Computed values

With HSE06-D3(BJ)//r2SCAN+rVV10, we obtain for the reaction SiMe3(NMe2) → SiMe3* + NMe2* (SiMe3(NMe2) = (dimethylamino)trimethylsilane) on OH-terminated amorphous InGaZnO₄ (6.9 OH nm⁻²) (1.16 nm² supercell) (remark: not checked against measurements; one patch of a glass that a learned potential made; the slab has a lower form) a ΔE, separated reactants → adsorbed products of -1.51 eV.
Calculations on silica (P3₁21) (α-quartz form, balanced biaxial tensile strain parallel to (0001), with Poisson relaxation along the normal) with r²SCAN yield an elastic strain energy per atom under a biaxial strain of 14% of 155.6 meV per atom, an elastic strain energy per atom under a biaxial strain of 16% of 210.1 meV per atom, an elastic strain energy per atom under a biaxial strain of 18% of 272.1 meV per atom, an elastic strain energy per atom under a biaxial strain of 20% of 341.2 meV per atom, an elastic strain energy per atom under a biaxial strain of 22% of 416.9 meV per atom and an elastic strain energy per atom under a biaxial strain of 24% of 499.3 meV per atom.
With r2SCAN+rVV10, we obtain for the reaction AsH3(g) → AsH2* + H* (dissociative adsorption; AsH2 goes to the Si atom and H to the Sb atom) at the two atoms of one dimer (bare Si and bare Sb) on bare silicon (001) wafer surface, 2×1 reconstructed (2.36 nm² surface cell) a r(As-Si), bond formed, in the product geometry of 2.38 Å and a r(H-Sb), bond formed, in the product geometry of 1.70 Å.
With DD-RSH-CAM, we obtain for the point defect Alᵢ in ceria (CeO₂) (Fm-3m) (remark: r2SCAN misplaces the host's 4f levels; a lower state may be missing; this method missed its lab check) an E(3+/2+) - E_VBM of 3.33 eV and an E_CBM - E(3+/2+) of 1.81 eV.
Calculations on the reaction C2H3O2* + H2 → AcOH + H* at a full inhibitor layer of acetic acid (bound by AcOH + OH* → C2H3O2* + H2O; 5.4 per nm²) on OH-terminated amorphous Al₂O₃ (7.2 OH nm⁻²) (in-plane cell area 1.11 nm², pressure of the gas 10 Pa) with transition-state theory on rev-vdW-DF2//r2SCAN+rVV10 (remark: r2SCAN+rVV10 missed its lab check on layers' densities and losses; one patch of a glass that a learned potential made; the loss may only thin the layer; the reference surface relaxed to a lower form; the slab has a lower form) yield a log₁₀ of the net reaction rate per surface site (s⁻¹) at 150 °C, side reactions ignored of -14.1, a log₁₀ of the net reaction rate per surface site (s⁻¹) at 250 °C, side reactions ignored of -10.7, a log₁₀ of the net reaction rate per surface site (s⁻¹) at 350 °C, side reactions ignored of -8.6 and a log₁₀ of the net reaction rate per surface site (s⁻¹) at 450 °C, side reactions ignored of -7.0.
Calculations on C substituting for As at the Ga core of the full 60° dislocation in gallium arsenide (F-43m) (Burgers vector 1/2⟨110⟩, line along ⟨110⟩, glide plane (111), core structure: glide set, with a 5/7 ring and a single period, one defect per 16.0 Å of line) with HSE06 on r2SCAN geometries (remark: the same calculation in r2SCAN missed its lab check in Si; includes the potential of a charged line, which depends on the cell) yield a dislocation binding energy of the defect with charge -1, positive if attractive of 0.71 eV.
Calculations on the reaction RuO3(OH)* + H2 → RuHO3* + H2O on TiN(111), with a full layer of O in the places of the next N, and H on one O in three, carrying the product of O-H* + RuO4 → O* and (RuO4·H)* (0.93 nm² cell) with RPBE//r2SCAN+rVV10 (remark: not checked against measurements; the reference surface relaxed to a lower form) yield a ΔE, separated reactants → adsorbed products of -0.67 eV, a ΔEr for non-interacting reactants going to non-interacting products of 0.06 eV and a desorption energy E_des of the gas-phase product of 0.73 eV.
Calculations on NiAs-type SnIr with r2SCAN+SOC (remark: not checked against measurements) yield a square of the intraband plasma energy along the a axis of 43.2 eV² and a cc component of the squared intraband plasma frequency, (ħω_p,cc)² of 23.0 eV².